* a-InGaZnO4 model prepared by cooling at 3 K/ps, O atom (bonded to 3 In and 1 Ga; 2.53 Å from the defect) at an O vacancy holding one H (charge -1; as H on metal; the missing O was bonded to 2 In and 1 Zn; nearest metals In at 1.8 Å, In at 1.8 Å, Zn at 2.0 Å, Ga at 3.0 Å and Ga at 3.4 Å): LAK on r2SCAN geometries (remark: such values missed their lab check; a learned potential made the glass; metals trap two of the electrons, and in HSE06 such forms are almost never as stable as charge +1) C_Q(¹⁷O) -3.07 MHz